Compound  Space group  System  Theory  Remark  Result
Hf1 O4 Si1  I41/amd, tetragonal  La-for-Hf substitution adjacent to a F-for-O substitution, q = -1, S = 1/2, approximate Cs symmetry  DD-PBE0 on HSE06 geometries  this charge is never the stable one  net spin on all the F atoms 0.00 electrons; net spin on all the Hf atoms 0.05 electrons; net spin on all the La atoms 0.00 electrons; net spin on all the O atoms 0.41 electrons; net spin on all the Si atoms 0.54 electrons
Mg1 O1  -  Mg vacancy adjacent to a F-for-O substitution, +1 charge state, spin-1, near-Cs symmetry  PBEsol on HSE06 geometries  HSE06, which gave the structure, may spread the hole too far  net spin on all the F atoms 0.00 electrons; net spin on all the Mg atoms -0.02 electrons; net spin on all the O atoms 2.02 electrons
C-type Y2O3  -  O vacancy adjacent to a F-for-O substitution, q = 0, S = 1/2, approximately C1 symmetry  PBEsol on HSE06 geometries  -  net spin on all the F atoms 0.04 electrons; net spin on all the O atoms 0.29 electrons; net spin on all the Y atoms 0.67 electrons
Ga1 N1  -  F interstitial adjacent to an In-for-Ga substitution, q = 0, S = 1/2, approximately C1 symmetry  DD-PBE0 on HSE06 geometries  this charge is never the stable one  net spin on all the F atoms 0.07 electrons; net spin on all the Ga atoms 0.00 electrons; net spin on all the In atoms 0.00 electrons; net spin on all the N atoms 0.93 electrons
ordered Hf0.5Zr0.5O2  Pc, monoclinic  W-for-Hf substitution adjacent to a F-for-O substitution, spin-3/2 center of approximate C1 symmetry in the 0 charge state, on the O site bonded to 2 Hf and 1 Zr (mean bond length 2.11 Å), polar o-phase, Hf and Zr ordered on alternate (001) planes  PBEsol on HSE06 geometries  -  net spin on all the F atoms 0.08 electrons; net spin on all the Hf atoms 0.05 electrons; net spin on all the O atoms 0.65 electrons; net spin on all the W atoms 2.00 electrons; net spin on all the Zr atoms 0.23 electrons
rutile TiO2  P42/mnm  F on O's site next to F on O's site, charge +1, spin 1/2, about C1 symmetry  HSE06  this charge is never the stable one  net spin on all the F atoms 0.00 electrons; net spin on all the O atoms 0.04 electrons; net spin on all the Ti atoms 0.96 electrons
zircon (ZrSiO4)  -  Zr vacancy adjacent to a F-for-O substitution, q = 0, S = 1/2, approximately C1 symmetry  PBEsol on HSE06 geometries  this charge is never the stable one  net spin on all the F atoms 0.00 electrons; net spin on all the O atoms 1.02 electrons; net spin on all the Si atoms -0.01 electrons; net spin on all the Zr atoms -0.01 electrons
monoclinic ZrO2  -  La-for-Zr substitution adjacent to a F-for-O substitution, defect charge +1, S = 1/2, O position (3 × Zr, d_avg = 2.09 Å), ~C1 point symmetry  DD-PBE0 on HSE06 geometries  a lower, rearranged state exists  net spin on all the F atoms 0.00 electrons; net spin on all the La atoms 0.02 electrons; net spin on all the O atoms 1.00 electrons; net spin on all the Zr atoms -0.03 electrons